Computed values

PBEsol gives ScAg4 (space group I4/m) a second-order elastic constant C33 of 142.9 GPa, a second-order elastic constant C44 of 69.83 GPa, a Hill-averaged Poisson ratio of 0.327, a polycrystalline longitudinal sound velocity of 4.313 km/s, a polycrystalline shear wave velocity of 2.187 km/s and a Debye temperature derived from elastic moduli of 282.9 K.
PBEsol gives AlB2-type HfB2 (space group P6/mmm) a second-order elastic constant C33 of 478.2 GPa, a second-order elastic constant C44 of 280.0 GPa, a Hill-averaged Poisson ratio of 0.134, a polycrystalline longitudinal sound velocity of 7.316 km/s, a polycrystalline shear wave velocity of 4.756 km/s and a Debye temperature derived from elastic moduli of 727.3 K. As measured, it has a Poisson's ratio of 0.12 (AlB2 type) and a Debye temperature of 499 K (calorimetric, low-temperature heat capacity).
PBEsol predicts that Be (space group P6_3/mmc) has a second-order elastic constant C33 of 381.5 GPa, a second-order elastic constant C44 of 166.2 GPa, a ħω_p (directional average) of 5.606 eV, an intraband plasma energy for polarisation parallel to the basal plane of 5.995 eV, a ħω_p,c of 4.731 eV and a directionally averaged resistivity–mean free path product of 19.73 10⁻¹⁶ Ω m². In experiments on it, the C33 is 336.4 GPa (hcp, single crystal) and the C44 is 162.5 GPa (hcp, single crystal).
PBEsol gives TlSe-type TlInTe2 a second-order elastic constant C33 of 62.34 GPa, a second-order elastic constant C44 of 17.07 GPa, a Hill-averaged Poisson ratio of 0.255, a polycrystalline longitudinal sound velocity of 2.512 km/s, a polycrystalline shear wave velocity of 1.441 km/s and a Debye temperature derived from elastic moduli of 150.9 K. In experiments on it, the Debye temperature is 148 K (TlSe type).
PBEsol predicts that B2AlP2As (space group P3m1) has a second-order elastic constant C33 of 275.2 GPa, a second-order elastic constant C44 of 30.59 GPa, a Hill-averaged Poisson ratio of 0.300, a calculated Vickers hardness (empirical relation) of 7.512 GPa, a polycrystalline longitudinal sound velocity of 7.016 km/s and a polycrystalline shear wave velocity of 3.751 km/s.
PBEsol gives rhombohedral Ni3S2 a second-order elastic constant C33 of 239.3 GPa, a second-order elastic constant C44 of 60.81 GPa, a Hill-averaged Poisson ratio of 0.316, a polycrystalline longitudinal sound velocity of 6.097 km/s, a polycrystalline shear wave velocity of 3.164 km/s and a Debye temperature derived from elastic moduli of 450.1 K.
PBEsol gives Ta2WIr (space group P4/mmm) a second-order elastic constant C33 of 433.8 GPa, a second-order elastic constant C44 of 99.28 GPa, a ħω_p (directional average) of 5.131 eV, an intraband plasma energy for polarisation parallel to the basal plane of 5.176 eV, a ħω_p,c of 5.039 eV and a directionally averaged resistivity–mean free path product of 10.21 10⁻¹⁶ Ω m².
PBEsol gives scheelite-type CaMoO4 (space group I41/a) a second-order elastic constant C33 of 126.8 GPa, a second-order elastic constant C44 of 32.93 GPa, a Hill-averaged Poisson ratio of 0.306, a polycrystalline longitudinal sound velocity of 5.500 km/s, a polycrystalline shear wave velocity of 2.907 km/s and a Debye temperature derived from elastic moduli of 413.7 K. Experiment gives CaMoO4 (I41/a) a C33 of 128.2 GPa (tetragonal, single crystal, 298 K), a C44 of 36.9 GPa (single crystal, 293 K), a Poisson's ratio of 0.286 (tetragonal, single crystal, 298 K, Hill average of single-crystal constants, adiabatic, ultrasonic pulse), a longitudinal speed of sound of 5.601 km/s (tetragonal, single crystal, 298 K, Hill average of single-crystal constants, adiabatic, ultrasonic pulse), a transverse speed of sound of 3.066 km/s (tetragonal, single crystal, 298 K, Hill average of single-crystal constants, adiabatic, ultrasonic pulse) and a Debye temperature of 432.8 K (298 K, from elastic constants, Hill average from single-crystal elastic constants, ultrasonic pulse).